DFT results

The O_N-F_i complex in gallium nitride GaN (charge 0, Cs symmetry, local vibrational mode: the 5th highest of 5, shared by the defect's O and F, in a phonon gap) was studied in r²SCAN, where its vibration angle of the defect's F atom with respect to the c-axis equals 31 °.